First-principles data

We ran r²SCAN on HfMoGa2 [Pnma] and found that its mean atomic volume is 17 Å³/atom.

We ran r2SCAN+rVV10 on Cl9Cs3Eu2 [P-3m1, no. 164] and found that its mean atomic volume is 32 Å³/atom.

We ran r2SCAN+rVV10 on C16H24N2NiO14S2 [P-1, no. 2] and found that its mean atomic volume is 9 Å³/atom.

When Cu11O24Y6 [P-1, no. 2] is calculated with r²SCAN, the mean atomic volume is 11 Å³/atom.

When VMnIr2 [P4/mmm] is calculated with r²SCAN, the mean atomic volume is 14 Å³/atom.

When NiSe2Ta [P21/c, no. 14] is calculated with r2SCAN+rVV10, the mean atomic volume is 19 Å³/atom.

We ran r²SCAN on AuNb6V [Cmmm, no. 65] and found that its mean atomic volume is 17 Å³/atom.

We ran r2SCAN+U on NaScPuBr6 [P-31c] and found that its mean atomic volume is 32 Å³/atom.

When Gd2GeBr2 [P-3m1] is calculated with r2SCAN+rVV10, the mean atomic volume is 30 Å³/atom.

We ran r2SCAN+rVV10 on SrYCuSe3 [P21/m] and found that its mean atomic volume is 25 Å³/atom.

We ran r²SCAN on InMgPd14 [P4/mmm, no. 123] and found that its mean atomic volume is 15 Å³/atom.

We ran r²SCAN on Pt3RhSn4Sr2 [P-4m2, no. 115] and found that its mean atomic volume is 23 Å³/atom.